formula & space group & system & functional & remark & yttrium-89 principal hyperfine coupling closest to zero [MHz] & intermediate-magnitude principal value of the ⁸⁹Y hyperfine tensor [MHz] & largest-magnitude principal value of the ⁸⁹Y hyperfine tensor [MHz] \\
\hline
cubic Y$_2$O$_3$ & Ia$\bar{3}$, No. 206 & Fe replacing Y, charge +2, spin 3/2, on the Y site with 6 O at a mean 2.28 Å, about S6 symmetry, nucleus: Y with 6 O at 2.21 to 2.42 Å, 3.47 Å from the atom with the most spin, mean of 6 alike & HSE06 hybrid DFT & hardly checked against measurements for such a metal; the isotropic part lacks core polarization & -1.91 & -2.06 & -3.01 \\